Calculated properties

O-modified Ru(10-10) (1.1 O nm⁻² added to the bare surface), recoil ejection of O from the surface, kick along the outward normal to the O atom, which has 3 O-Ru bonds to the surface and is outermost, 0.92 nm² cell at 0 K, one trajectory after a recoil of 6.261 eV
functional: r²SCAN molecular dynamics
normal kinetic energy of the O atom at 6.44 fs: 4.82 eV
normal kinetic energy of the O atom at 14.37 fs: 2.73 eV
normal kinetic energy of the O atom at 24.67 fs: 1.57 eV
normal kinetic energy of the O atom at 37.63 fs: 0.87 eV
normal kinetic energy of the O atom at 53.37 fs: 0.53 eV

(001) surface of monoclinic ZrO2, bare and reconstructed, recoil ejection of O from the surface, kick along the outward normal to the O atom, which has 3 O-Zr bonds to the surface and lies 1.62 Å below the highest atom, 1.07 nm² cell at 0 K, one trajectory after a recoil of 12.44 eV
functional: r²SCAN molecular dynamics
normal kinetic energy of the O atom at 40.57 fs: 2.41 eV
normal kinetic energy of the O atom at 50.78 fs: 1.63 eV
normal kinetic energy of the O atom at 62.64 fs: 1.13 eV
normal kinetic energy of the O atom at 78.47 fs: 0.76 eV
normal kinetic energy of the O atom at 96.2 fs: 0.57 eV

initially bare TiN(100), then modified (added O: 22.4 per nm²), recoil ejection of O from the surface, kick along the outward normal to the O atom, which has 2 O-Ti bonds to the surface and is outermost, 0.71 nm² cell at 0 K, one trajectory after a recoil of 9.905 eV
functional: r²SCAN molecular dynamics
normal kinetic energy of the O atom at 5.1 fs: 7.88 eV
normal kinetic energy of the O atom at 11.27 fs: 4.50 eV
normal kinetic energy of the O atom at 18.16 fs: 2.58 eV
normal kinetic energy of the O atom at 28.89 fs: 1.54 eV
normal kinetic energy of the O atom at 42.97 fs: 0.91 eV
normal kinetic energy of the O atom at 59.72 fs: 0.62 eV